CaHOF [Pmn21], (100) surface, 10.6 Å film; hybrid DFT (HSE06); z_max − z_min of the slab's atomic positions 9.359 angstrom; minimum interatomic distance 0.963 angstrom
Mg6In2Ga [P-62m, no. 189], neutral V_Mg (13-fold site), 27-atom supercell, referenced to the pure elements; PET-OMAD-S (machine-learned potential); defect formation enthalpy ΔHf 0.67 eV
Ag7Cu (110) surface [P4/mmm, no. 123], 6.1-Å-thick slab; hybrid DFT (HSE06) (remark: doubtful: it includes the strain energy of another functional's geometry); surface energy 0.89 J/m2
MgBi2O6 [P42/mnm, no. 136], Mo_Mg, substituted fraction x = 1/4; DFT (r2SCAN); substitution energy E_sub -0.25 eV
Hf2Ti2S5Se3 [Pm], neutral S vacancy (site 2 of 5), 24-atom cell, from the pure elements; r2SCAN+D3(BJ) (remark: doubtful: the cell, or its vacuum, may be too small for this result); defect formation enthalpy ΔHf 3.50 eV
VPt4 [I4/m, no. 87]; DFT (r2SCAN); atomic volume 14.8 A^3/atom
TiV5W2 [I4/mmm, no. 139], Zr_Ti, substituted fraction x = 1/4; rev-vdW-DF2 (remark: doubtful: it includes the strain energy of another functional's geometry); substitution energy E_sub 0.71 eV
Y3GaSe2 [Immm]; hybrid DFT (HSE06); electronic density of states near the Fermi level (within about 0.2 eV) 0.172 states/eV per atom
W2Mo3Se10 [Cm, no. 8], 2D sheet, 2-layer stack; HSE06+D3(BJ); effective mass of electrons 0.42 m_0
Sc2Mn3Al [R-3m, no. 166], Lu_Sc, substituted fraction x = 1/8; DFT (PBEsol); electronic density of states near the Fermi level (within about 0.4 eV) 0.986 states/eV per atom
BaAg2VSe2S2 [C2, no. 5]; DFT (PBEsol); ρ 5.442 g/cm3; avg. NN distance rNN 2.445 angstrom; cell length a 9.600 angstrom; b-axis lattice constant 8.085 angstrom; cell parameter along the c axis 6.589 angstrom; cell angle beta (conventional cell) 131.7 degrees
Hf2TiSe2Te4, neutral Ti-on-Te antisite (next to 3 Hf) in a sheet, 27-atom cell; hybrid DFT (HSE06) (remark: doubtful); E_vac − EF 4.25 eV
Nb5GaSn2 (100) surface [C2/c, no. 15], 10.6-Å-thick slab; BEEF-vdW; electronic density of states near the Fermi level (within about 0.2 eV) 0.879 states/eV per atom
bismuth selenoiodide [P21/m, no. 11], Sn_Bi, doped with 12.5% tin; HSE06+D3(BJ); theoretical maximum gap around the Fermi energy 0.947 eV; theoretical energy gap between occupied and unoccupied states 0.000 eV; vs lab value: undoped BiSeI (Pnma): optical gap 1.28 eV (optical absorption)
Nb10Mo [C2/m, no. 12], neutral O_i, 33-atom simulation cell; MS0; electronic density of states near the Fermi level (within about 0.4 eV) 1.075 states/eV per atom
CdIn2SnAs4 [I-42m, no. 121]; hybrid DFT (HSE06); theoretical maximum gap around the Fermi energy 0.268 eV; theoretical energy gap between occupied and unoccupied states 0.268 eV
Ag3BiTe4 [C2/m, no. 12], neutral V_Te (next to 4 Ag and 2 Bi), 24-atom simulation cell; hybrid DFT (HSE06); electronic density of states near the Fermi level (within about 0.4 eV) 0.304 states/eV per atom
Fe3Co3PdNi9 [Pm, no. 6], Pt_Co (next to 1 Co, 2 Fe, 7 Ni and 2 Pd), substituted fraction x = 1/6; DFT (PBEsol); substitution energy E_sub -0.28 eV
Ba2MgAu (110) surface [P4/mmm, no. 123], 5.7-Å-thick slab; DFT (PBEsol); electronic density of states near the Fermi level (within about 0.2 eV) 1.022 states/eV per atom
Cd6HgTe7 [P1], neutral Cd vacancy (site 4 of 6), 28-atom cell, from the pure elements; TM (remark: doubtful: it includes the strain energy of another functional's geometry); defect formation enthalpy ΔHf 2.42 eV
Au2In2SnBi [R3m, no. 160], neutral Bi_In (4-fold site), 24-atom simulation cell; DFT (PBEsol); electronic density of states near the Fermi level (within about 0.4 eV) 0.412 states/eV per atom
Ta2IrCo2 [P4/mbm, no. 127]; PET-OMat-S (machine-learned potential); formation energy per atom -0.37 eV/atom
Hf4NbN5 (001) surface [I4/m, no. 87], 9.0-Å-thick slab; GAM; E_vac − EF 2.50 eV
Rb3K3Cd6As4P2 [C2/m, no. 12]; HLE17; theoretical band gap Eg 0.37 eV